First-principles data

formula & symmetry & method & formation energy [eV per atom] \\
\hline
Rb3CaPb2Cl9 & P-3m1 & r²SCAN+rVV10 & -2.02 \\
Ba2Zn5Ge3 & Ibam, No. 72 & r2SCAN & -0.41 \\
MgSb2Te4 & C2/m & r²SCAN+rVV10 & -0.33 \\
Ba2RuN3 & Cmce & r2SCAN & -0.53 \\
Sr2Pd5In4 & Fmmm & r2SCAN & -0.65 \\
La2CoGa6 & Fm-3m, No. 225 & r2SCAN & -0.55 \\
Rb3LiU2Se6 & C2/m, No. 12 & r²SCAN+rVV10 & -1.56 \\
IrCu5Al6 & Immm, No. 71 & r2SCAN & -0.36 \\